DFT results

GaAl₂C [P6₃/mmc, No. 194], (101̄0) surface, d_slab = 7.9 Å | r2SCAN meta-GGA | average nearest-neighbor distance 2.166 Å | film thickness (nucleus to nucleus) 7.116 Å | smallest interatomic separation 2.008 Å